{"compound": "CsMnAuSe₂", "space_group": "Cmme", "method": "r²SCAN+rVV10", "formation energy from the elements [eV per atom]": -0.95}
{"compound": "YPt₂Pb", "space_group": "P6₃/mmc", "system": "compare: mixture", "method": "PBE against the same mixture", "formation energy from competing phases (GGA-PBE) [meV/atom]": 72}
{"compound": "magnesium cobalt hydride (Mg₂CoH₅)", "space_group": "I4mm", "system": "without spin polarization", "method": "r2SCAN", "mass density [g/cm³]": 2.92, "cohesive energy [eV per atom]": 2.77, "measured": "Mg2CoH5 (P4/nmm): density = 2.882 g/cm³"}
{"compound": "KNaPtAs₂", "space_group": "P2₁/c", "method": "PET-MAD, harmonic, on a structure that the potential relaxed and DFT didn't", "frequency of the softest zone-centre optic mode with a machine-learning interatomic potential (negative when imaginary) [1/cm]": 32, "highest Γ-point phonon frequency without LO-TO splitting (machine-learning potential) [1/cm]": 241, "lowest cell-doubling zone-boundary phonon frequency (MLIP, imaginary modes shown as negative) [1/cm]": 20, "MLIP minimum phonon frequency ω_min (negative if imaginary, otherwise 0) [1/cm]": 0, "MLIP maximum phonon frequency [1/cm]": 241, "MLIP-predicted mean phonon wavenumber [1/cm]": 142}
{"compound": "Cs₃Co₄O₈", "space_group": "P4̄", "method": "r²SCAN+U", "mass density [g/cm³]": 4.47, "energy relative to competing phases [meV/atom]": 48}
{"compound": "TmAgTe₂", "space_group": "I4₁/amd", "method": "r²SCAN+rVV10", "volume per atom [Å3/atom]": 28.3}
{"compound": "Ni₄Al₅Si", "space_group": "P3m1", "method": "r2SCAN", "formation energy from the elements [eV per atom]": -0.63}
{"compound": "Ca₂ZrF₈", "space_group": "I4̄2m", "method": "r2SCAN", "magnetization M [Bohr magnetons per atom]": 0.00}
{"compound": "K₂HfI₆", "space_group": "I4/m", "method": "HSE06", "calculated minimum direct band gap [eV]": 3.13}
{"compound": "NaHgMnF6", "space_group": "P21", "method": "r²SCAN+U+rVV10", "formation energy from the elements [eV per atom]": -2.44}
{"compound": "TaMo₂B₂", "space_group": "P4/mbm", "method": "r2SCAN", "volume per atom [Å3/atom]": 11.8}
{"compound": "LaYIr₃Si", "space_group": "R3̄m", "method": "r2SCAN", "mass density [g/cm³]": 12.78, "cohesive energy [eV per atom]": 6.60, "electronic density of states at the Fermi level N(E_F) [per eV per atom]": 0.535}